With HSE06, we obtain for In6SnTe10 (C2) a calculated least direct gap of 1.55 eV, a calculated band gap with spin-orbit coupling of 1.33 eV and a calculated least direct gap with spin-orbit coupling of 1.43 eV.